First-principles data

Compound & Space group & Case & Functional & Result \\
\hline
AgBC$_{4}$N$_{4}$ & P$\bar{4}$3m & substitutional Pt on the Ag site, site fraction 1/4 & HSE06 hybrid DFT & computed occupied-unoccupied gap 2.687 eV; net spin magnetisation per cell 1 Bohr magnetons; maximum local spin moment 0.736 Bohr magnetons \\
MgPbSn$_{2}$Te$_{4}$ & P2/m & - & GW (G0W0@r²SCAN) & computed occupied-unoccupied gap 0.130 eV \\
CuAl$_{3}$As$_{2}$Se$_{2}$ & P$\bar{4}$m2 & substitutional Ge on the Al site (next to 2 As and 2 Se), site fraction 1/12 & r2SCAN meta-GGA & computed occupied-unoccupied gap 0.000 eV \\
Ag2In2SiS6 & Cc & Sb substituting for Si, 1 in 4 & r²SCAN+D3(BJ)-ATM & computed occupied-unoccupied gap 0.000 eV \\
Cs$_{2}$InCl$_{5}$ & P4/mmm & substitutional Te on the Cl site (6-fold site), site fraction 1/20 & HSE06 hybrid DFT & computed occupied-unoccupied gap 1.614 eV; net spin magnetisation per cell 1 Bohr magnetons; maximum local spin moment 0.562 Bohr magnetons \\
In$_{7}$SnAs$_{5}$Sb & P1 & dopants close together & DFT-LDA & computed occupied-unoccupied gap 0.000 eV \\
InGa$_{5}$Sb$_{6}$ & R3 & substitutional As on the Sb site (site 4 of 4), site fraction 1/24 & r2SCAN meta-GGA & computed occupied-unoccupied gap 0.077 eV \\
In$_{6}$P$_{2}$AsSb$_{3}$ & Pmm2 & substitutional Cd on the In site (site 6 of 6), site fraction 1/12 & PBEsol+D3(BJ) & computed occupied-unoccupied gap 0.000 eV \\